compound  case  method  remark  core-level Ru 3d5/2 binding-energy shift (relative to the substrate's own line) [eV]  initial-state part of the Ru 3d5/2 shift (relative to the substrate's own line) [eV]  final-state (screening) part of the Ru 3d5/2 shift (relative to the substrate's own line) [eV]
bare (110) face of RuAl  surface Ru atom (bonded to 6 Al and 4 Ru, and to N of the adsorbate; 0.2 Å above the adsorbate-free surface's top heavy atom) beside intact adsorbed NF3, areal coverage of 1.00 per square nanometer  r2SCAN ΔSCF on r2SCAN+rVV10 geometries  its lab check passed, but had no case like this; at best metastable, as a reacted form is lower  0.35  0.38  -0.03